crystal	system	method	remark	result
(CH3)3CNH2 adsorbed on Ru(0001) in the presence of 1.3 preadsorbed ethylbenzene molecules per nm²	1.59 nm² cell, PhEt: ethylbenzene	rev-vdW-DF2	this method missed its lab check on clean surfaces; the clean surface's cell may differ in width	adsorption energy penalty vs. the clean surface (positive = weaker binding) 0.24 eV
intact N2 molecule in the interstitial space of amorphous In–Ga–Zn oxide (In/Ga/Zn = 3/1/1)	mean over near-void sites	HSE06	a learned potential made the glass; not checked against measurements; a lower hop is often missed; one hop doesn't show how mobile it is	lowest activation barrier ΔE‡ for single-step N2 migration (charge 0) 2.27 eV
clean silver (111) surface	ordered monolayer of the sulfonic acid C8H18O3S (R-SO3H → RSO3* + ½ H2, R = octyl), areal density 3.47 nm⁻², 1-molecule supercell	rev-vdW-DF2	-	total number of gauche linkages in the tails 0 per cell; ⟨N_bonds⟩ (molecule–surface) 3 per molecule; average distance from the adsorbate's O to the surface Ag atoms it is bonded to 2.36 Å
hydroxylated h-La2O3(0001) (10.0 OH nm⁻²)	band of the antisymmetric La-O stretch of O bonded to three La and Si (mixed with the skeletal bend at Si bonded to three C and O; skeletal bend at La bonded to six O; one mode per cell) at the reacting site after the step O-H* + SiMe3(NMe2) → O-SiMe3* + HNMe2, cell covering 1.2 square nanometres	GGA-PBEsol	not checked against measurements; one of several forms of this termination; the product may have lower forms; less sure, as it couples to atoms that were held	IR intensity per cell from the dynamic dipole normal to the surface 0.0 km/mol